First-principles data

At the DFT (r2SCAN) level, a neutral Bi-on-Mg antisite (site 2 of 2) in Mg2RhBiO6 in R3 (40-atom cell) shows an avg. 1NN radial relaxation around the defect (+ outward, − inward) of 0.123 Å and a greatest distance moved by any host atom of 0.278 Å.
According to DFT (r2SCAN), a neutral O vacancy defect (VO) in Y2BaO4 in Fd-3m, No. 227 (28-atom supercell) has an avg. 1NN radial relaxation around the defect (+ outward, − inward) of 0.085 Å and a greatest distance moved by any host atom of 0.113 Å.
According to DFT (r2SCAN), a neutral Zr vacancy defect (VZr) in Al3Cu2PtZr3 in P31m, No. 157 (27-atom supercell) has an avg. 1NN radial relaxation around the defect (+ outward, − inward) of -0.001 Å and a greatest distance moved by any host atom of 0.053 Å.
According to DFT (r2SCAN), a neutral Al vacancy defect (VAl) (next to 3 Al, 12 Co and 1 Nb) in Al2Co8NbTa in P3m1, No. 156 (36-atom supercell) has an avg. 1NN radial relaxation around the defect (+ outward, − inward) of -0.026 Å and a greatest distance moved by any host atom of 0.221 Å.
At the DFT (r2SCAN) level, a neutral Al vacancy defect (VAl) (next to 3 Ag and 9 Al) in Al5Ag3 in P2/m, No. 10 (32-atom supercell) shows an avg. 1NN radial relaxation around the defect (+ outward, − inward) of -0.026 Å and a greatest distance moved by any host atom of 0.065 Å.
At the DFT (r2SCAN) level, a neutral Ru-on-Rh antisite in YRuRh2C in P4/mmm (30-atom cell) shows an avg. 1NN radial relaxation around the defect (+ outward, − inward) of -0.007 Å and a greatest distance moved by any host atom of 0.081 Å.
According to DFT (r2SCAN), a neutral Si vacancy defect (VSi) (next to 3 Ru and 6 Zr) in RuZrSi in Cc, No. 9 (36-atom supercell) has an avg. 1NN radial relaxation around the defect (+ outward, − inward) of -0.047 Å and a greatest distance moved by any host atom of 0.228 Å.
At the DFT (r2SCAN) level, a neutral O vacancy defect (Va_O) (1-fold site) in V2ZnO6 in Amm2, No. 38 (36-atom supercell) shows an avg. 1NN radial relaxation around the defect (+ outward, − inward) of 0.713 Å and a greatest distance moved by any host atom of 0.713 Å.
According to hybrid DFT (HSE06), a neutral O vacancy defect (VO) (site 3 of 3) in GaBiO3 in Pmc21, No. 26 (30-atom supercell) has an avg. 1NN radial relaxation around the defect (+ outward, − inward) of -0.092 Å and a greatest distance moved by any host atom of 0.374 Å.
At the DFT (r2SCAN) level, a neutral Ge vacancy defect (VGe) (site 1 of 3) in Cr6ZrGe6 in P6/mmm, No. 191 (39-atom supercell) shows an avg. 1NN radial relaxation around the defect (+ outward, − inward) of -0.045 Å and a greatest distance moved by any host atom of 0.111 Å.
At the r2SCAN+D3(BJ) level, a neutral S-on-Sn antisite (SSn) (next to 4 S and 2 Se) in Sn4S3Se4Te in Pm, No. 6 (24-atom supercell) shows an avg. 1NN radial relaxation around the defect (+ outward, − inward) of 0.008 Å and a greatest distance moved by any host atom of 0.545 Å.
At the DFT (r2SCAN) level, a neutral Ge vacancy defect (VGe) (6-fold site) in Sn3Ge2SiN8 in R3m, No. 160 (56-atom supercell) shows an avg. 1NN radial relaxation around the defect (+ outward, − inward) of 0.223 Å and a greatest distance moved by any host atom of 0.239 Å.
According to DFT (r2SCAN), a neutral Te vacancy defect (VTe) (site 2 of 2) in La8SbP3Te4 in R-3m, No. 166 (32-atom supercell) has an avg. 1NN radial relaxation around the defect (+ outward, − inward) of 0.014 Å and a greatest distance moved by any host atom of 0.040 Å.
According to DFT (r2SCAN), a neutral Mg vacancy defect (VMg) (next to 2 La, 8 Mg and 2 Zn) in ZnLaMg4 in Pmma, No. 51 (24-atom supercell) has an avg. 1NN radial relaxation around the defect (+ outward, − inward) of -0.026 Å and a greatest distance moved by any host atom of 0.174 Å.
At the DFT (r2SCAN) level, a neutral Sc vacancy (site 2 of 2) in Sc3ZrPd12 in P4/mmm (32-atom cell) shows an avg. 1NN radial relaxation around the defect (+ outward, − inward) of -0.038 Å and a greatest distance moved by any host atom of 0.132 Å.
According to DFT (r2SCAN), a neutral I vacancy defect (VI) in Au2Cs3I in P4/mmm, No. 123 (24-atom supercell) (remark: doubtful: the result may have an error that comes from the set-up or the analysis) has an avg. 1NN radial relaxation around the defect (+ outward, − inward) of 0.040 Å.